{"compound": "formation of the Ir(O)H⁺/H⁻ ion pair in electron collisions with free Ir(O)H2 molecules", "method": "r2SCAN-D4//ωB97X-D3(BJ)", "remark": "not checked against measurements", "0 K thermochemical threshold energy [eV]": 11.60}
{"compound": "the gas-phase dissociative electron attachment e⁻ + GeH2Me2 → GeHMe2⁻ + H", "method": "B2GP-PLYP-D3(BJ)//ωB97X-D3(BJ)", "remark": "not checked against measurements", "0 K thermochemical threshold energy [eV]": 2.35}
{"compound": "the gas-phase dissociative electron attachment e⁻ + (CF3CO)2O → CF3C(O)OC(O)CF2⁻ + F", "system": "parent molecule: trifluoroacetic anhydride", "method": "ωB97M-V//ωB97X-D3(BJ)", "remark": "not checked against measurements", "0 K thermochemical threshold energy [eV]": 2.27}
{"compound": "gas-phase dissociative electron attachment e⁻ + BMe2(NSi2H6) → BMe2⁻ + NSi2H6", "method": "PBE0-D3(BJ)//ωB97X-D3(BJ)", "remark": "not checked against measurements", "0 K thermochemical threshold energy [eV]": 5.70}
{"compound": "F-atom loss on electron ionization of gaseous TaF4(NCO) (products: TaF3(NCO)⁺ + F + 2 e⁻)", "method": "B2GP-PLYP-D3(BJ)//ωB97X-D3(BJ)", "remark": "not checked against measurements", "0 K thermochemical threshold energy [eV]": 13.07}
{"compound": "the gas-phase dissociative electron attachment e⁻ + CHF2O → COF2⁻ + H", "system": "parent molecule: difluoromethoxy radical", "method": "CCSD(T)//ωB97X-D3(BJ)", "remark": "not checked against measurements", "0 K thermochemical threshold energy [eV]": 0.17}
{"compound": "gas-phase dissociative electron attachment e⁻ + SnH2Et2 → SnH2Et + C2H5⁻", "method": "ωB97M-V//ωB97X-D3(BJ)", "remark": "not checked against measurements", "0 K thermochemical threshold energy [eV]": 2.97}
{"compound": "dissociative electron capture by gaseous SnClI3 to give SnI3 + Cl⁻", "method": "r2SCAN-D4//ωB97X-D3(BJ)", "remark": "not checked against measurements", "0 K thermochemical threshold energy [eV]": -0.28}
{"compound": "gas-phase dissociative electron attachment e⁻ + AlHEt2 → AlEt2⁻ + H", "method": "ωB97M-V//ωB97X-D3(BJ)", "remark": "not checked against measurements", "0 K thermochemical threshold energy [eV]": 2.64}
{"compound": "gas-phase ion-pair formation e⁻ + ZnEt(OMe) → ZnEt⁺ + OCH3⁻ + e⁻", "method": "ωB97M-V//ωB97X-D3(BJ)", "remark": "not checked against measurements", "0 K thermochemical threshold energy [eV]": 9.12}
{"compound": "the gas-phase dissociative electron attachment e⁻ + MgI(OH) → Mg(OH) + I⁻", "method": "B2GP-PLYP-D3(BJ)//ωB97X-D3(BJ)", "remark": "not checked against measurements", "0 K thermochemical threshold energy [eV]": 0.51}
{"compound": "electron-induced dipolar dissociation of gaseous C2H5Cl into H⁻ and rearranged CH2ClCH2⁺", "system": "parent molecule: chloroethane", "method": "r2SCAN-D4//ωB97X-D3(BJ)", "remark": "not checked against measurements", "0 K thermochemical threshold energy [eV]": 11.10}
{"compound": "gas-phase ion-pair formation e⁻ + Mo(acac)2 → Mo(acac)⁺ + acac⁻ + e⁻", "system": "acac: acetylacetonato", "method": "PBE0-D3(BJ)//ωB97X-D3(BJ)", "remark": "not checked against measurements", "0 K thermochemical threshold energy [eV]": 8.08}
{"compound": "the gas-phase ion-pair formation e⁻ + WO2I → WO2⁺ + I⁻ + e⁻", "method": "PBE0-D3(BJ)//ωB97X-D3(BJ)", "remark": "not checked against measurements", "0 K thermochemical threshold energy [eV]": 9.28}
{"compound": "the gas-phase dissociative ionization e⁻ + SH(OMe) → SH⁺ + OCH3 + 2 e⁻", "method": "PBE0-D3(BJ)//ωB97X-D3(BJ)", "remark": "not checked against measurements", "0 K thermochemical threshold energy [eV]": 12.75}
{"compound": "gas-phase dissociative electron attachment e⁻ + ZnEtI → ZnI + C2H5⁻", "method": "ωB97M-V//ωB97X-D3(BJ)", "remark": "not checked against measurements", "0 K thermochemical threshold energy [eV]": 3.06}
{"compound": "gas-phase dissociative electron attachment e⁻ + GaH3(PMe3) → GaH2(PMe3) + H⁻", "method": "CCSD(T)//ωB97X-D3(BJ)", "remark": "not checked against measurements", "0 K thermochemical threshold energy [eV]": 2.73}
{"compound": "gas-phase dissociative electron attachment e⁻ + CuCp(NH3) → Cu(NH3) + Cp⁻", "method": "PBE0-D3(BJ)//ωB97X-D3(BJ)", "remark": "not checked against measurements", "0 K thermochemical threshold energy [eV]": 1.36}
{"compound": "the gas-phase dissociative electron attachment e⁻ + IrF(CO)2 → Ir(CO)2 + F⁻", "method": "PBE0-D3(BJ)//ωB97X-D3(BJ)", "remark": "not checked against measurements", "0 K thermochemical threshold energy [eV]": 1.46}
{"compound": "the gas-phase dissociative ionization e⁻ + InMe2Cl → InMe2⁺ + Cl + 2 e⁻", "method": "PBE0-D3(BJ)//ωB97X-D3(BJ)", "remark": "not checked against measurements", "0 K thermochemical threshold energy [eV]": 10.09}
{"compound": "I-atom loss on electron ionization of gaseous WI2 (products: WI⁺ + I + 2 e⁻)", "method": "CCSD(T)//ωB97X-D3(BJ)", "remark": "not checked against measurements; includes a large, rough spin-orbit shift", "0 K thermochemical threshold energy [eV]": 10.69}
{"compound": "gas-phase EI fragmentation pathway WF2Cl4 + e⁻ → WFCl4 + F⁺ + 2e⁻", "method": "ωB97M-V//ωB97X-D3(BJ)", "remark": "not checked against measurements", "0 K thermochemical threshold energy [eV]": 21.18}
{"compound": "electron-induced dipolar dissociation of gaseous SiF3(OH) into SiF3⁺ and OH⁻", "method": "CCSD(T)//ωB97X-D3(BJ)", "remark": "not checked against measurements", "0 K thermochemical threshold energy [eV]": 13.30}
{"compound": "the gas-phase ion-pair formation e⁻ + C4H2 → CHCCC⁺ + H⁻ + e⁻", "system": "parent molecule: butadiyne", "method": "B2GP-PLYP-D3(BJ)//ωB97X-D3(BJ)", "remark": "not checked against measurements; spin-contaminated", "0 K thermochemical threshold energy [eV]": 15.29}
{"compound": "OH⁻ + SnH3 fragmentation channel in DEA to gaseous SnH3(OH)", "method": "B2GP-PLYP-D3(BJ)//ωB97X-D3(BJ)", "remark": "not checked against measurements", "0 K thermochemical threshold energy [eV]": 2.10}
{"compound": "gas-phase dissociative electron attachment e⁻ + SnCl3(OMe) → SnCl2(OMe) + Cl⁻", "method": "ωB97M-V//ωB97X-D3(BJ)", "remark": "not checked against measurements", "0 K thermochemical threshold energy [eV]": 0.01}
{"compound": "neutral H loss channel in DEA to gaseous C2H5F leaving CH2FCH2⁻ as a loosely bound complex", "system": "parent molecule: fluoroethane", "method": "ωB97M-V//ωB97X-D3(BJ)", "remark": "not checked against measurements", "0 K thermochemical threshold energy [eV]": 2.55}
{"compound": "formation of the GaH⁺/F⁻ ion pair in electron collisions with free GaHF molecules", "method": "r2SCAN-D4//ωB97X-D3(BJ)", "remark": "not checked against measurements", "0 K thermochemical threshold energy [eV]": 9.31}
{"compound": "the gas-phase dissociative ionization e⁻ + Ni(CO)3(py) → Ni(CO)2(py) + CO⁺ + 2 e⁻", "system": "py: pyridine", "method": "PBE0-D3(BJ)//ωB97X-D3(BJ)", "remark": "not checked against measurements", "0 K thermochemical threshold energy [eV]": 15.08}
{"compound": "gas-phase electron-impact dissociative ionization As(NCO)3 + e⁻ → NCO⁺ + As(NCO)2 + 2e⁻", "method": "B2GP-PLYP-D3(BJ)//ωB97X-D3(BJ)", "remark": "not checked against measurements", "0 K thermochemical threshold energy [eV]": 15.09}
{"compound": "the gas-phase dissociative electron attachment e⁻ + WBr3 → WBr2 + Br⁻", "method": "CCSD(T)//ωB97X-D3(BJ)", "remark": "not checked against measurements", "0 K thermochemical threshold energy [eV]": 0.47}
{"compound": "the gas-phase ion-pair formation e⁻ + Ir(OMe)3 → Ir(OMe)2⁻ + OCH3⁺ (rearranged) + e⁻", "method": "CCSD(T)//ωB97X-D3(BJ)", "remark": "not checked against measurements", "0 K thermochemical threshold energy [eV]": 8.24}